Simulation summary

AlO6SnTa in P321
functional: r2SCAN+rVV10
E_form: -2.81 eV per atom

AlC2Pa2 in P4/nmm
functional: r²SCAN
density: 10.25 g/cm³
decomposition energy (negative if stable): 43 meV/atom
cohesive energy: 6.78 eV per atom
total DOS at the Fermi energy: 0.70 per eV per atom

Mg2O5Ta2 in C2/m
functional: r²SCAN
total magnetic moment per atom: 0.00 μ_B/atom

La4N7NiTi2 in P4_2/mmc
functional: r²SCAN
density: 6.31 g/cm³
decomposition energy (negative if stable): 6 meV/atom
cohesive energy: 6.05 eV per atom
total DOS at the Fermi energy: 0.07 per eV per atom

KMoNaO4 in P3m1
functional: HSE
volume per atom: 16.9 Å³ per atom

Cr2Cu5Ga3 in C2/m
functional: r²SCAN
E_form: -0.07 eV per atom

Cu2NiWS6 in P21
functional: r2SCAN+rVV10
volume per atom: 17.3 Å³ per atom

GaGeMn2 in P4/mmm
functional: r²SCAN
volume per atom: 14.8 Å³ per atom